{"compound": "[Y(C2H7O7P2)(H2O)6]²⁺ dissolved in water", "system": "square antiprismatic, singlet, ligand bound by 2 phosphoryl O, protonated at alcohol O and phosphoryl O ×3; ligand, in any protonation state: 1-hydroxyethane-1,1-diphosphonate", "method": "ωB97M-V/SMD//B3LYP-D4 with no outer waters", "minimum Y–O(phosphoryl) Wiberg bond order": 0.37, "WBI_max(Y–O_P), ligand phosphoryl O": 0.44, "minimum yttrium–water Wiberg bond index": 0.29, "maximum Y–OH₂ Wiberg bond index": 0.31}